Computed values

## C$_{15}$H$_{17}$ClN$_2$ (space group P-1, No. 2)
r2SCAN+rVV10 results
electrons per atom (filled shells, C 2p): 2.8
band centre from the valence band top (filled shells, C 2p): -5.54 eV
electrons per atom (filled shells, H 1s): 0.7
band centre from the valence band top (filled shells, H 1s): -5.86 eV
electrons per atom (filled shells, N 2p): 3.4
band centre from the valence band top (filled shells, N 2p): -4.57 eV

## Y$_2$FeRh$_2$Ir$_2$B$_4$ (space group Fmmm, No. 69)
r2SCAN meta-GGA results
bulk modulus: 207 GPa